DFT results

| formula | symmetry | method | remark | enthalpy of formation [eV per atom] |
|---|---|---|---|---|
| rhombohedral ordered Cd0.25Hg0.75Se0.75Te0.25 | R3m, no. 160 | vdW-DF2 | - | -0.29 |
| tetragonal Co2NiAl3 intermetallic | P4/mmm, no. 123 | TPSS | doubtful: it includes the strain energy of another functional's geometry | -0.62 |
| trigonal SnGeSi | P3m1, no. 156 | MS2 | doubtful: it includes the strain energy of another functional's geometry | 0.12 |
| monoclinic palladium nickel silicide (PdNiSi2) | Cm, no. 8 | RPA@r2SCAN | - | -0.22 |
| trigonal ordered HfS0.5SeTe0.5 | P3m1, no. 156 | DFT-r2SCAN | doubtful: it includes the strain energy of another functional's geometry | -1.46 |
| CdY2SiO6 | R-3 | DFT-r2SCAN | - | -3.00 |
| In2AlGa3P4Sb2 | Cm | DFT-PBEsol | - | -0.17 |
| MoWReS5Te | Cm | rVV10 | - | -0.62 |